First-principles data

SiH3 adsorbed on a silicon-terminated Mo3Si(110) slab precovered with 14.8 fluorine atoms per nm², 1.35 nm² surface supercell by rev-vdW-DF2 (remark: the surface itself rearranges; the layer rearranges into a lower form than its reference; the layer has a lower arrangement that the search missed; may include a further rebuilding of the surface) -> shortest Si–Mo bond length between adsorbate and surface 2.66 Å, d_min(Si_ads-Si_surf) 2.67 Å, shortest H–Mo bond length between adsorbate and surface 1.88 Å, longest intra-adsorbate Si-H bond length 1.64 Å
SiH3SiH2* on I-precovered Mo(321), 6.3 I nm⁻², 1.11 nm² surface supercell by rev-vdW-DF2 (remark: the layer rearranges into a higher form than its reference, and a lower one may exist; an adsorbate has partly split) -> shortest Si–Mo bond length between adsorbate and surface 2.47 Å, shortest H–Mo bond length between adsorbate and surface 1.84 Å, longest intra-adsorbate Si-H bond length 1.69 Å, Si-Si bond length of the adsorbed species 2.82 Å